compound; symmetry; system; method; remark; result
In3Al2GaP3As3; P31m; -; PBE; -; calculated energy gap 0.36 eV
HfZrSi2O8; I-4m2; neutral oxygen vacancy (site 2 of 2), 36-atom cell, from the pure elements; PBE; doubtful: it includes the strain energy of another functional's geometry; E_form 5.29 eV
PtPdSi2; Pmn2_1; (100) face, 8.8 Å film; AM05; -; D(E) averaged from about 0.2 eV below to about 0.2 eV above EF 0.378 states/eV per atom
Rb2O6IBr; R3m; nitrogen on the oxygen site (next to 1 I), 16.7% N; r²SCAN+D3(BJ); -; "total magnetization of the cell 1 μ_B; largest atomic spin magnetic moment 0.623 μ_B"